Computed values

With PET-MAD-S 1.6 (machine-learned potential), we obtain for a neutral Pd interstitial in Pd3S4 (space group Fd-3m) (56-atom cell, S-rich) a formation energy of 1.89 eV.

Calculations on a (0 1 0)-oriented surface of orthorhombic CuGa6Pd5 (space group Cmmm) (d_slab = 13.0 Å) with r2SCAN yield a density of states within about 0.2 eV of the Fermi level of 0.318 states/eV per atom.

Calculations on orthorhombic As3Ba10P3 (space group Amm2) with r2SCAN yield a formation energy of -1.19 eV/atom.

With HSE06, we obtain for BaCa2Au2 (space group Cmc21) (remark: doubtful) a density of states within about 0.2 eV of the Fermi level of 0.594 states/eV per atom.

With PBEsol, we obtain for a (1 0 1)-oriented surface of tetragonal I4SeTl2 (space group I4/mmm) (d_slab = 5.9 Å) a surface energy of 0.06 J/m2.

Calculations on a (10-10)-oriented surface of hexagonal BaCu2In (space group P63/mmc) (d_slab = 7.8 Å) with TASK yield a work function of 2.44 eV.

Calculations on a (10-10)-oriented surface of hexagonal Ge2PdY3Zn3 (space group P-62m) (d_slab = 5.9 Å) with r2SCAN yield a surface energy of 1.45 J/m2.

Calculations on a (1 0 0)-oriented surface of tetragonal Co3Cu3Ni (space group I4mm) (d_slab = 3.7 Å) with r2SCAN yield a surface energy of 2.23 J/m2.